DFT results

According to r2SCAN+D3(BJ), a slab cut parallel to the (001) plane of SrSi$_2$ (strontium disilicide) (ca. 8 Å thick, outermost silicon exchanged for gallium) has a work function of 3.1 eV.